First-principles data

ωB97M-V//ωB97X-D3(BJ) run on homogeneous gas-phase protolytic reaction between RuCl4 and H2O2 producing Ru(OOH)Cl3 and HCl (remark: this method missed its lab check on activation energies; a ground state's spin is unsure; spin-contaminated; part of the path wasn't followed, so the barrier may be higher) finished: activation enthalpy at 298 K (from separated reactants, singlet path) = 18.8 kJ/mol
rev-vdW-DF2 run on hydroxylated α-Al2O3(0001) surface with 15.3 bridging OH groups per nm², band of the C-C stretch of CH3 bonded to C (mixed with the bend of OH bonded to two Al; twist of CH2 bonded to C and Ru; the higher in wavenumber of 2 such; one mode per cell) at the reacting site after the step Ru(dmbd)(CO)3 → Ru(dmbd)(CO)2* + CO (dmbd = 2,3-dimethylbutadiene), simulation cell of 1.4 nm² (remark: not checked against measurements; the product may have lower forms) finished: infrared intensity (per cell, field normal to the surface) = 7.9 km/mol
r²SCAN+rVV10 run on low-cristobalite SiO2(101) (single-silanol coverage: 4.9 nm⁻²), band of the symmetric N-C stretch of CH3 bonded to N (one mode per cell) at the reacting site after the step O-H* + SiMe2(NMe2)2 → O-SiMe2(NMe2)* + HNMe2, simulation cell of 1.6 nm² (remark: the product may have lower forms) finished: mean length of the stretching bonds = 1.469 Å, Cartesian force constant between the bond's two atoms (along the bond) = 18.7 eV/Å², share of the named motion in the band = 68 %
TASK on r²SCAN geometries run on AlN (P63mc) with C on 6.25% of the Al sites (3.0×10²¹ cm⁻³), periodic array of neutral dopants, at the undoped r2SCAN lattice, site symmetry m, no spin-orbit coupling (remark: not checked against measurements; other states lie between the host-like edges) finished: calculated change in the band gap on doping (between the host-like band edges) = -0.324 eV
r²SCAN+rVV10 run on tetragonal (P42/nmc) Hf0.75Zr0.25O2 with Sc on 12.5% of the cation sites and compensating vacancies on 3.12% of the O sites, stress-free, one quasi-random Hf21Zr7Sc4O62 cell (remark: this method missed its lab check) finished: mean static permittivity (at fixed strain) = 37.0, lowest principal static permittivity (at fixed strain) = 24.7, middle principal static permittivity (at fixed strain) = 38.8, highest principal static permittivity (at fixed strain) = 47.5
HSE06//r²SCAN+rVV10 run on 4H-SiC(0001) surface with every top-layer Si capped by one H, after 12.2 H per nm² are exchanged for Br, reaction H(surface) + HBr(g) → Br(surface) + H2(g), cell area 0.98 nm² (remark: r2SCAN+rVV10 missed its lab check on metals; a rebuilt layer, which a real surface needn't reach; on the hexagonally stacked one of this polytype's two terraces) finished: mean reaction energy (from zero up to this coverage) = 0.41 eV, mean reaction energy (from 9.2 per nm² up to this coverage) = 1.75 eV
rev-vdW-DF2 run on SiHCl3* → SiHCl2* + Cl* on the Si-terminated tetragonal WSi2(112) surface with 9.6 CO/nm² preadsorbed, A = 1.24 nm² (remark: the layer has a lower arrangement that the search missed; the surface itself rearranges; counts from the reactant's rearranged layer; the top may be too high, as its layer is in a higher form than the reactant's; the search may have missed a lower arrangement of the layer; may include a further rebuilding of the surface; the layer is metastable) finished: Si-Cl distance in the transition state (breaking bond) = 2.55 Å, magnitude of the transition state's imaginary frequency (rigid slab) = 70 cm-1, net Bader charge on the adsorbate in the transition state = -0.54 e, zero-point correction to the forward barrier = -0.05 eV
transition-state theory on r²SCAN+rVV10 with PBEsol's prefactor run on lone Rh ad-atom on Hf(0001) (remark: this method missed its lab check on barriers; the slab's magnetism may be an artefact) finished: rate per path of hopping in the easiest direction (25 °C) = 2.3e+07 s⁻¹, rate per path of hopping in the easiest direction (100 °C) = 2.4e+08 s⁻¹, rate per path of hopping in the easiest direction (250 °C) = 3.6e+09 s⁻¹, rate per path of hopping in the easiest direction (400 °C) = 1.6e+10 s⁻¹
r²SCAN + one-dimensional multiphonon theory with HSE06 coupling run on diamond cubic Si (Fd-3m), Zn on Si's site next to interstitial O, net spin 0 μB at charge 0 and 1 μB at charge -1, in a metastable form at charge 0 (remark: from an extrapolated curve; such values missed their lab check badly, and real capture can be far faster) finished: direct multiphonon capture cross-section at 300 K (electron capture at charge 0) = 1.6e-14 cm²
DFT-HSE06 run on beta-Ga2O3 (C2/m), Sb on Ga's site, charge +1, spin 1/2, on the Ga site with 6 O at a mean 2.00 Å, about Cs symmetry, nucleus: O with 2 Ga at 1.86 to 1.99 Å and 1 Sb at 2.05 Å, 2.05 Å from the atom with the most spin, mean of 2 alike (remark: this charge is never the stable one) finished: net p spin on the atom (in its PAW sphere) = 0.079 electrons
rev-vdW-DF2 run on clean (100) facet of TiN, ordered monolayer of the carboxylic acid C19H38O2 (R-COOH → RCOO* + ½ H2, R = octadecyl), 2-molecule cell, 3.2 molecules/nm² (remark: this kind of calculation missed its lab check; such tilts were far too large) finished: mean tilt of the tails from the surface normal = 55.5 degrees
DFT-r2SCAN run on InGaZnO4 in the R3m structure with 2.78% Br occupancy of the O positions (dopant density 1.4×10²¹ cm⁻³), Ga and Zn in separate layers, periodic neutral dopants, site beside 1 Ga and 3 Zn, undoped r2SCAN lattice, site symmetry m, no SOC (remark: not checked against measurements) finished: Fermi level above the conduction band edge (undoped host with as many electrons in jellium) = 1.344 eV